Calculated properties

gamma-Li₃PS₄ by r²SCAN → average electron effective mass 0.85 m₀
scandium yttrium gallium nitride (Sc₃YGa₂N₆) (space group Cm, no. 8), using the Sc₃YAl₂N₆ cell parameters by PBE → average electron effective mass 0.30 m₀
lanthanum aluminum oxide (LaAlO₃) (space group Imma, no. 74), at 1.5 GPa by PBE → average electron effective mass 0.64 m₀
SnPbSSe (space group Pm, no. 6) by GLLB-SC → average electron effective mass 0.21 m₀
Ga3AlP4 (space group P3m1), on the lattice of Ga3AlAs4 by GLLB-SC → average electron effective mass 0.13 m₀
GeSiO₄ (space group P2₁, no. 4) by PBEsol → average electron effective mass 0.67 m₀
strontium hafnium tin oxide (Sr₃HfSn₂O₉) (space group Cmmm, no. 65) by r²SCAN → average electron effective mass 0.32 m₀
SnSiO4 (space group P-3m1) by PBE → average electron effective mass 0.43 m₀
h-BN (space group P6₃/mmc, no. 194), at 3 GPa by r2SCAN+rVV10 → average electron effective mass 0.46 m₀
anti-CdCl2-type Cs2O (space group R-3m), -2.25% biaxial strain in the (0001) plane, other dimensions held by PBEsol → average electron effective mass 0.35 m₀
Ga4PAs3 (space group P3m1), at 1.5 GPa by PBE → average electron effective mass 0.05 m₀ [measured: GaP0.25As0.75 (alloy, F-43m): electron mass 0.15 m_e (5.7e+18 carriers per cm³, 300 K, n-type, reflectivity and Faraday rotation)]
magnesium cadmium zinc oxide (MgCd₄Zn₃O₈) (space group Pm, no. 6) by revTPSS (remark: doubtful: the gap is so narrow that the bands may be inverted) → average electron effective mass 0.07 m₀
ZrGe₂N₄ (space group R3m, no. 160), uniaxial strain ∥ [0001]: +3% by WC → average electron effective mass 0.12 m₀
ZnCd₃SeTe₃ (space group R3m, no. 160) by AM05 → average electron effective mass 0.07 m₀
indium gallium aluminum nitride (InGa₄AlN₆) (space group Cm, no. 8) by MS2 → average electron effective mass 0.16 m₀
Sr₂BN₂Br (space group R3̄m, no. 166), -3% (0001) biaxial strain, out-of-plane dimension fixed by revPBE+D3(BJ) → average electron effective mass 0.40 m₀